Calculated properties

Pt4Pd3Ni in C2/m, no. 12, neutral Pd antisite on the Pt site (next to 1 Ni, 7 Pd and 4 Pt), 32-atom supercell, referenced to the pure elements
functional: SOGGA
remark: doubtful: it includes the strain energy of another functional's geometry
formation energy: 0.07 eV

CuIn3As2Se2 in P-4m2, neutral Cu-on-As antisite, 32-atom cell, from the pure elements
functional: DFT (r2SCAN)
formation energy: 2.80 eV

SrIrGe3 in I4mm, no. 107, neutral Sr vacancy, 25-atom supercell, referenced to the pure elements
functional: DFT (r2SCAN)
formation energy: 4.01 eV

Mg14ZnSi in P-6m2, no. 187, neutral Mg vacancy (next to 10 Mg and 2 Zn), 32-atom supercell, referenced to the pure elements
functional: hybrid DFT (HSE06)
remark: doubtful: it includes the strain energy of another functional's geometry
formation energy: 0.69 eV